Computed values

According to ωB97M-V//ωB97X-D3(BJ), gaseous Sc(NCO)3 (name: tris(isocyanato)scandium) has an E(cation, optimized) − E(cation, neutral geometry) of -0.43 eV and an anion energy change on optimisation from the neutral molecule's geometry of -0.37 eV. At the ωB97M-V//ωB97X-D3(BJ) level, the gas-phase dissociation Al(iPr)Cl2⁻ → AlCl2⁻ + iPr (remark: not checked against measurements) shows a dissociation energy at 0 K of 1.56 eV. At the ωB97M-V//ωB97X-D3(BJ) level, the gas-phase reaction e + AgF2 → AgF + F⁺ + 2e (remark: not checked against measurements) shows a thermochemical onset at 0 K of 19.35 eV. At the DFT-LDA level, wurtzite GaN doped with Sc (33.3% of all cation sites), with the dopants restricted to alternating c-planes (stress-free, Ga32Sc16N48 cell) (remark: not checked against measurements) shows a thickness-mode electromechanical coupling coefficient kt² of 5.8 %.